Computed values

We ran HSE06 on tetragonal BiBrO4SbY (I4/mmm, no. 139) (remark: doubtful: it includes the strain energy of another functional's geometry) and found that its energy of mixing from YBi2O4Br and YSb2O4Br in the P4/mmm structure is -18.72 meV/atom. We ran LAK on a sheet of Ga2TeSe (remark: doubtful) and found that its electron affinity is 3.30 eV. When fluorite-type Al2Cu is calculated with AM05, the density of states within about 0.4 eV of the Fermi level is 0.275 states/eV per atom. We ran PBEsol on the neutral V_Te defect (site 4 of 6) in trigonal magnesium cadmium zinc telluride (MgCd3Zn2Te6) (P3m1, no. 156) (36-atom supercell, referenced to the pure elements) and found that its formation energy is 2.48 eV.